crystal; space group; case; theory; remark; result
Ru4RhAl5; -; film with its surfaces parallel to the (110) planes, around 9 Å thick, {310} surface in the parent cubic setting; r²SCAN; -; calculated VBM–CBM gap 0.00 eV
monoclinic KHfO3; C2/m, No. 12; -; AM05; -; calculated VBM–CBM gap 3.75 eV
tetragonal Ti2CrRh; P4/mmm, No. 123; neutral V_Ti, periodic cell with 32 atoms; r²SCAN; -; "density of states N(E) averaged over approximately E_F ± 0.4 eV 0.598 states/eV per atom; electron spin polarization in an energy window around E_F -57.16 %; total magnetization of the cell 10.33 μ_B; highest spin moment of any atom 2.271 μ_B"
4H-BaRuO3; P63/mmc; Bi substituting for Ru, 1 in 8; HSE06; -; substitution energy E_sub 1.09 eV
(100) tetragonal FeCoPtNi surface; I-4m2, No. 119; film thickness 3.7 Å; PBEsol; -; work function Φ 4.95 eV
orthorhombic K2CuPbN6O12; Fmmm, No. 69; neutral Cu_i, periodic cell with 44 atoms; r²SCAN; doubtful: this method may have relaxed the cell to another structure than the given one; "density of states N(E) averaged over approximately E_F ± 0.4 eV 0.080 states/eV per atom; electron spin polarization in an energy window around E_F -70.72 %; highest spin moment of any atom 0.293 μ_B"
tetragonal YCo2SiP; I4mm, No. 107; S_P, on 1 of 5 sublattice sites; SevenNet-0 (machine-learned potential); -; substitution energy E_sub 0.54 eV
Fe2PtNi; I4/mmm; -; r²SCAN; -; net magnetic moment μ 1.76 μB/atom
Cu2VS4; -; As substituting for S in a sheet, 1 in 16; r²SCAN; doubtful; work function Φ 5.97 eV
Ga2AlAs3; R3; Zn substituting for Al (site 2 of 2), 1 in 4; r2SCAN+D3(BJ)-ATM; -; substitution energy E_sub 1.20 eV
(110) chalcopyrite CdSnSb2 surface; -; film thickness 18.4 Å; LDA; -; CBM depth below vacuum 4.47 eV
orthorhombic Cs2InCrI3Cl3; Fmm2, No. 42; -; HSE06; -; volume 38.2 Å³/atom
A15 Nb3Al; Pm-3n, No. 223; Mg_Nb, on 1 of 24 sublattice sites; rev-vdW-DF2; doubtful: it includes the strain energy of another functional's geometry; substitution energy E_sub 0.47 eV
trigonal Ba6PtSb2; P31m, No. 157; -; r2SCAN+SOC; -; density of states N(E) averaged over approximately E_F ± 0.4 eV 0.883 states/eV per atom
monoclinic CuIrCl6; C2/m, No. 12; -; BEEF-vdW; -; "density of states N(E) averaged over approximately E_F ± 0.4 eV 0.627 states/eV per atom; electron spin polarization in an energy window around E_F -31.46 %; highest spin moment of any atom 0.469 μ_B"
(110) monoclinic Mg2Si3O8 surface; C2/m, No. 12; film thickness 14.2 Å; r²SCAN; -; surface energy 1.41 J m-2
tetragonal Fe3Pt2Ni7; P4/mmm, No. 123; Mn_Ni (next to 4 Fe and 8 Ni), on 1 of 28 sublattice sites; r²SCAN; -; "density of states N(E) averaged over approximately E_F ± 0.4 eV 0.596 states/eV per atom; electron spin polarization in an energy window around E_F -57.69 %; total magnetization of the cell 66.39 μ_B; highest spin moment of any atom 3.629 μ_B"
(010) monoclinic ordered CaS0.8Se0.2 surface; C2/m, No. 12; film thickness 4.0 Å; PET-OMat-S (machine-learned potential); -; surface energy 0.70 J m-2
(100) tetragonal Y2VAsO8 surface; I-4m2, No. 119; film thickness 3.5 Å; HSE06; -; CBM depth below vacuum 2.91 eV
triclinic CsSnFBr2; P-1, No. 2; neutral V_Cs, periodic cell with 30 atoms; r²SCAN; -; "total magnetization of the cell 1 μ_B; highest spin moment of any atom 0.134 μ_B"
(10-10) rhombohedral Y4AuCu2Zn surface; R-3m, No. 166; film thickness 4.3 Å; HSE06; -; calculated VBM–CBM gap 0.00 eV
double perovskite MgLa2PtO6; -; -; r²SCAN; -; "calculated widest band gap in the vicinity of the Fermi level 2.604 eV; calculated HOMO-LUMO gap 2.604 eV"
In3GaAsSb3; R3m; (11-20) surface, 11.2 Å film; r2SCAN+D3(BJ); -; ionisation energy 4.80 eV
(100) tetragonal BaPtIn3 surface; I4mm, No. 107; film thickness 7.1 Å; PET-OMat-S (machine-learned potential); -; surface energy 0.59 J m-2
tetragonal Mn2FeB2; P4/mbm, No. 127; -; HSE06; -; "density of states N(E) averaged over approximately E_F ± 0.2 eV 0.374 states/eV per atom; electron spin polarization in an energy window around E_F 24.02 %; highest spin moment of any atom 2.795 μ_B"
monoclinic Ag6Al5; Cm, No. 8; neutral V_Ag (site 1 of 6), 33-site supercell, μ_Al at the Al-rich limit; r²SCAN; -; formation enthalpy 0.54 eV
rhombohedral CsInBr3; R-3, No. 148; -; PBEsol; -; volume 36.7 Å³/atom
tetragonal RuNi4Al5; P4/mmm, No. 123; Ga_Al (site 3 of 3), on 1 of 20 sublattice sites; r2SCAN+SOC; -; density of states N(E) averaged over approximately E_F ± 0.4 eV 0.435 states/eV per atom
monoclinic CsHgBrI2; P2_1/m, No. 11; -; LDA; doubtful: it includes the strain energy of another functional's geometry; formation energy -1.17 eV per atom
Pd6InSb; I4/mmm; -; r²SCAN; -; volume 16.3 Å³/atom
orthorhombic YRhGa; Pnma, No. 62; -; r²SCAN; -; volume 18.8 Å³/atom
rhombohedral MgCu5; R32, No. 155; -; PBEsol; -; density of states N(E) averaged over approximately E_F ± 0.4 eV 0.308 states/eV per atom